With HSE06 on r²SCAN geometries, we obtain for an O atom (bonded to 2 Ga and 1 Zn at 1.84 to 1.97 Å) in amorphous indium gallium zinc oxide with an atomic ratio of In:Ga:Zn = 2:1:1 (non-defective cell, melt-quench realization 1) (remark: such values missed their lab check; a learned potential made the glass) an electric quadrupole coupling constant C_Q of the O-17 nucleus of 3.97 MHz. With LAK on r²SCAN geometries, we obtain for an O atom (bonded to 2 In and 1 Ga at 1.84 to 2.16 Å) in amorphous InGaZnO4 of low density (4.75 g/cm³) (defect-free, quenched sample 3) (remark: such values missed their lab check; a learned potential made the glass) an electric quadrupole coupling constant C_Q of the O-17 nucleus of 5.43 MHz. With r²SCAN with semicore states, we obtain for an O atom (bonded to 1 In, 2 Ga and 1 Zn at 1.82 to 2.25 Å) in amorphous indium gallium zinc oxide with an atomic ratio of In:Ga:Zn = 2:2:1 (non-defective cell, melt-quench realization 7) (remark: such values missed their lab check; a learned potential made the glass) an electric quadrupole coupling constant C_Q of the O-17 nucleus of 3.84 MHz. With HSE06 on r²SCAN geometries, we obtain for an O atom (bonded to 1 In and 3 Zn; 3.66 Å from the defect) at an O vacancy (charge +2; the missing O was bonded to 3 In and 2 Zn; nearest metals In at 2.5 Å, In at 2.5 Å, Zn at 2.5 Å, In at 2.6 Å and Zn at 2.7 Å) in a-InZnO (In:Zn = 1:5) (remark: such values missed their lab check; a learned potential made the glass) an electric quadrupole coupling constant C_Q of the O-17 nucleus of 2.52 MHz.